* tetragonal CsLiCdTe2(100) surface (I-4m2, No. 119), 6.9 Å slab: PET-OMat-S (machine-learned potential) surface energy γ 0.32 J m-2
* InAlAsSb (Pmmn), (100) surface, 22.5 Å film: DFT-HSE06 (remark: doubtful: it includes the strain energy of another functional's geometry) surface energy γ 0.24 J m-2
* MgNi2Al (P4/mmm), (110) surface, 4.1 Å film: HSEsol (remark: doubtful: it includes the strain energy of another functional's geometry) surface energy γ 1.68 J m-2
* trigonal TaAlSi(0001) surface (P3212, No. 153), 11.2 Å slab: PET-OMAD-S (machine-learned potential) surface energy γ 2.22 J m-2
* tetragonal Ba2TiSe4(100) surface (I4/mmm, No. 139), 7.4 Å slab: PET-OMat-S (machine-learned potential) surface energy γ 0.38 J m-2
* hexagonal CrRh2(10-10) surface (P63/mmc, No. 194), 9.2 Å slab: DFT-PBEsol (remark: doubtful) surface energy γ 2.88 J m-2
* C14 SmOs2(10-10) surface, 4.6 Å slab: PET-OMat-S (machine-learned potential) surface energy γ 1.67 J m-2
* orthorhombic BaBF5(100) surface (Pmn21, No. 31), 12.4 Å slab: DFT-r2SCAN surface energy γ 0.42 J m-2
* pyrite PtN2(001) surface, 4.8 Å slab: PET-MAD-S 1.6 (machine-learned potential) (remark: doubtful: the cell's symmetry or starting geometry may have kept it from a lower structure) surface energy γ -0.04 J m-2
* Sc3AgIn2 (P4/mmm), (110) surface, 7.1 Å film: HISS (remark: doubtful: it includes the strain energy of another functional's geometry) surface energy γ 1.15 J m-2
* tetragonal CaPb(101) surface (P4/mmm, No. 123), 11.2 Å slab: PET-OMat-S (machine-learned potential) surface energy γ 0.47 J m-2
* monoclinic FePd6Zn5(100) surface (C2/m, No. 12), 6.5 Å slab: HISS (remark: doubtful: it includes the strain energy of another functional's geometry) surface energy γ 1.29 J m-2